## NiCo₂Fe (space group P6̄m2)
PET-OMat-S (machine-learned potential) results
remark: without LO-TO splitting
top optical phonon: 274 cm-1